Computed values

compound	system	method	remark	result
diffusion of subsurface O toward the Si-terminated IrSi(011) surface	axes b < a < c, weakest-bound atom of a 5.1 O atoms/nm² adlayer (4 per cell), rest left on the surface, from its most stable site within 2.15 Å below the surface to its most stable surface site	r²SCAN+rVV10 on rescaled rev-vdW-DF2 geometries	not checked against measurements; the layer reconstructs the surface, and other reconstructions may be lower; a whole plane shifted sideways, so it may depend on the slab's size; metastable, as a structure with another adatom moved lies lower; the saddle leads to a state with another adatom moved; not the effective barrier, as the route passes a lower minimum that would trap the atom	energy of the saddle point relative to the starting site (without zero-point energy) 0.34 eV
In on Hf's site near the interface of amorphous HfO2 on amorphous In3GaZn2O8	2.1 Å into the amorphous HfO2 from interface 1, at a site bonded to 8 O	TASK	one site in one model; one charge is only metastable; the same calculation in HSE06 missed its lab check	transition level above valence band of amorphous In3GaZn2O8 (0/-1) -0.29 eV
gaseous RhF	name: rhodium monofluoride	binary-encounter-Bethe (BEB) theory on G0W0 levels//ωB97X-D3(BJ)	not checked against measurements	peak total electron-impact ionization cross section 8.26 Å²; electron energy at the peak of the ionization cross section 85 eV
cluster of 2 Re atoms on the bare AlN(10-10) surface	most stable configuration found, no reaction with the surface	rev-vdW-DF2	the same calculation in r2SCAN+rVV10 missed its lab check	binding energy per atom against isolated adatoms (positive if bound) 1.78 eV; energy to detach one atom as an isolated adatom 3.57 eV; energy per atom relative to the bulk metal 3.41 eV; binding energy per atom against free atoms (positive if bound) 4.68 eV